First-principles data

## Fe6Pd5Ni [Immm]
GGA-PBEsol results
density of states within about 0.4 eV of the Fermi level: 0.722 states/eV per atom
spin polarisation near the Fermi level: -54.69 %
largest spin moment on one atom: 2.901 μB

## MnPt$_4$Fe$_5$ [P4/mmm]
PET-OMat-S (machine-learned potential) results
shear modulus (Hill average): 91.27 GPa
Young's modulus (Hill average): 173.6 GPa
elastic constant C11: 206.0 GPa
elastic constant C12: -88.18 GPa
elastic constant C13: 18.36 GPa
elastic constant C33: 181.7 GPa